When Ni2CuAl (space group No. 123) is calculated with r2SCAN meta-GGA, the volume is 11 Å³/atom.

When B3 aluminium phosphide is calculated with GFN1-xTB (tight binding), the volume is 21 Å³/atom.